tetragonal VMo₄Si₃ (vanadium molybdenum silicide) in #140, (110) face | RPBE (remark: on (110), nearest to Mo and Si) | E_ads(dissociated H₂, adjacent fragments, RPBE): -0.65 eV
tetragonal intermetallic Fe₅Pt₄ (110) in #139 | RPBE (remark: on (110), next to Fe and Pt) | E_ads(dissociated H₂, adjacent fragments, RPBE): -0.35 eV
Ba2CuZn in P63/mmc, (0001) surface | RPBE (remark: on (0001), next to Ba and Zn) | E_ads(dissociated H₂, adjacent fragments, RPBE): -0.27 eV
monoclinic CdCu₂GeSe₃Te (010) in #8 | RPBE (remark: on (010), next to Cd, Cu and Se) | E_ads(dissociated H₂, adjacent fragments, RPBE): 0.42 eV
Pt5Se8 in F-43m, (100) surface | RPBE (remark: on (100), next to Pt and Se) | E_ads(dissociated H₂, adjacent fragments, RPBE): 0.63 eV
monoclinic Hf₂Sb₃Te (201̄) in #8 | RPBE (remark: on the Sb side of (20−1), next to Hf and Sb) | E_ads(dissociated H₂, adjacent fragments, RPBE): 0.71 eV